{"formula": "tetragonal Bi2Cu", "sg": "I4/mcm", "case": "(101) surface, 6.6 Å slab", "xc": "DFT (PBEsol)", "work function φ [eV]": 4.18}
{"formula": "delta-hafnium nitride", "case": "(001) surface, 13.5 Å slab", "xc": "DFT (PBEsol)", "work function φ [eV]": 2.31, "lab value": "HfN (Fm-3m): work function 3.7 eV"}
{"formula": "tetragonal BaPtSi3", "sg": "I4mm", "case": "(100) surface, 8.8 Å slab", "xc": "DFT-LDA", "work function φ [eV]": 3.59}
{"formula": "TaW", "case": "(100) film, about 11 Å thick, with Ru for the outermost W", "xc": "DFT (PBE)", "work function φ [eV]": 3.96}
{"formula": "TiPtSi", "sg": "F-43m", "case": "(110) surface, 6.3 Å film", "xc": "optB88-vdW", "work function φ [eV]": 4.00}
{"formula": "orthorhombic ordered Ta0.5Nb0.5As0.5P0.5", "sg": "Imm2", "case": "(100) surface, 8.3 Å slab", "xc": "DFT (PBE)", "work function φ [eV]": 4.69}
{"formula": "Bi2Ca", "case": "(001)-oriented slab, roughly 9 Å in thickness, outermost Ca sites occupied by La", "xc": "DFT (r2SCAN)", "work function φ [eV]": 3.52}
{"formula": "rutile tungsten dioxide", "case": "(001) surface, 5.4 Å slab", "xc": "DFT (PBE)", "work function φ [eV]": 3.84, "lab value": "WO2 (P21/c): work function 4.95 eV"}
{"formula": "Ruddlesden-Popper Ba2O4Ru", "case": "(001) surface, 20.0 Å slab", "xc": "DFT (PBE)", "work function φ [eV]": 1.86}
{"formula": "ordered Zr0.5Ti0.5Si", "case": "(010)-oriented slab, thickness ≈ 14 Å, indices referred to the ordered cell, Ta substituted for the outermost Zr", "xc": "DFT (PBEsol)", "work function φ [eV]": 3.59}
{"formula": "trigonal HfSeTe", "sg": "P3m1", "case": "two-dimensional (2D) nanosheet, 4L", "xc": "MS2", "remark": "doubtful", "work function φ [eV]": 4.97}
{"formula": "titanium dioxide", "case": "(001)-oriented slab, roughly 9 Å in thickness, outermost O sites occupied by Se", "xc": "DFT (PBE)", "work function φ [eV]": 5.42}